Calculated properties

formula; case; functional; remark; atoms-in-molecules (AIM) charge on Hf in the ground state [e]; Hf Bader charge (core-hole state, incl. hole charge) [e]
hydroxylated (1̄11) face of monoclinic-phase HfO₂ bearing 2.3 terminal and 2.3 bridging OH groups per square nanometer; "surface Hf atom (bonded to 6 O, and to O of the adsorbate; 1.9 Å below the adsorbate-free surface's top heavy atom) beside reacted SOCl2 (split into ClOS (on Hf and O) and Cl (on Hf)), coverage 0.76 per nm²"; r2SCAN on r2SCAN+rVV10 geometries; other products may be lower; 2.66; 2.80